{"formula": "Si2H6 adsorbed on fluorinated β-Ga2O3(010), with 2.9 terminal F and 8.7 bridging F per nm²", "case": "coverage 0.73 per nm², intact", "xc": "r2SCAN+rVV10", "remark": "the surface is metastable, as it has a lower form; at best metastable, as a reacted form is lower in r2SCAN+rVV10", "vacuum level shift on adsorption [eV]": -0.71}